[r²SCAN+U] Li9Mn10O20 [P-1]: density = 4.19 g/cm3, decomposition energy (negative if stable) = 33 meV/atom
[DFT-PBEsol] SnTi3 [Pm-3m]: density = 6.26 g/cm3, decomposition energy (negative if stable) = 39 meV/atom, Fermi-level density of states = 1.30 per eV per atom; vs observed: SnTi3 (P63/mmc): density 6 g/cm³